DFT results

We ran r²SCAN+rVV10 on monoclinic K₂LiUSe₄ (P2/m, no. 10) and found that its total magnetic moment per atom is 0.00 μ_B/atom.